Computed values

| compound | space group | theory | formation energy per atom [eV atom⁻¹] |
|---|---|---|---|
| VTi2GeSi5 | I4mm | PET-OMat-S (machine-learned potential) | -0.33 |